First-principles data

According to PBEsol, Si: silicon with 1 Ge and 1 P added, and 3 Si removed, in charge state −2, structure 3212ea has an energy relative to the starting structure of -0.72 eV. According to PBEsol, HfO2: monoclinic HfO2 with 1 O and 2 Ta added, and 2 Hf removed, in charge state +1, structure d567ca has an energy relative to the starting structure of -0.06 eV.